* SrLa2Al2Ge4 [P1], P1 order: r²SCAN volume 23.6 Å³ per atom
* TaTiCo6 [I4mm]: GAM (remark: doubtful) volume 12.1 Å³ per atom